First-principles data

trigonal TiMoSe3Te (space group P3m1, #156), P_Se center (site 2 of 3), 1/12 substitution
functional: r2SCAN+rVV10
cell length a: 3.463 Å
lattice constant c: 12.98 Å
mean dopant-site bond length (CN = 3): 2.387 Å
volume change per atom: -0.602 %

tetragonal Si2C (space group I4_1/amd, #141)
functional: PBEsol
enthalpy of formation: 0.2 eV per atom

Ni5Si (space group Cmmm), (010) surface, 10.2 Å film
functional: r²SCAN
remark: doubtful
surface energy per unit area: 2.6 J/m^2

BiBO3 (space group P21/c), Hf substituting for Bi, 1 in 8
functional: HSE06
theoretical largest spacing between adjacent energy levels near the Fermi level: 2.256 eV
theoretical E_LUMO − E_HOMO: 1.774 eV
total magnetization of the cell: 1 μB
largest single-site spin moment (m_max): 0.206 μB

cubic CuSn2 (space group Fm-3m, #225), (1 1 1)-oriented surface, 14.8 Å thick film
functional: LDA
work function Φ: 4.4 eV

alpha-B (space group R-3m), P substituting for B (7-fold site), 1 in 48
functional: TASK
theoretical largest spacing between adjacent energy levels near the Fermi level: 1.084 eV
theoretical E_LUMO − E_HOMO: 1.084 eV
observed: undoped B (β-rhombohedral, R-3m): band gap = 1.5 eV (approximate)

tetragonal V5Ir4Pt (space group P4/mmm, #123), (1 1 0)-oriented surface, 7.7 Å thick film
functional: PBEsol
surface energy per unit area: 3.3 J/m^2

monoclinic In3GaTe10 (space group Cm, #8)
functional: rev-vdW-DF2
effective mass of electrons: 0.20 m_e

y-Y2Si2O7, Nb_Si center (site 2 of 2), 1/8 substitution
functional: HSE06
cell length a: 5.165 Å
lattice parameter b: 8.042 Å
lattice constant c: 7.355 Å
mean dopant-site bond length (CN = 4): 1.896 Å
volume change per atom: 1.653 %

tetragonal PdCr2Te4 (space group I4_1/amd, #141), Pb_Cr center, 1/8 substitution
functional: r²SCAN
electronic DOS in a window of about ±0.4 eV centered on the Fermi energy: 0.499 states/eV per atom
spin polarisation near the Fermi level: 0.76 %
total magnetization of the cell: 18.94 μB
largest single-site spin moment (m_max): 3.224 μB

hexagonal Ba2SrAu6 (space group P6/mmm, #191), (10-10)-oriented surface, 21.4 Å thick film
functional: r²SCAN
surface energy per unit area: 0.7 J/m^2

cubic Mn2Rh6B (space group Fm-3m, #225), (1 1 1)-oriented surface, 4.5 Å thick film
functional: HSE06
net magnetic moment μ: 1.5 μB/atom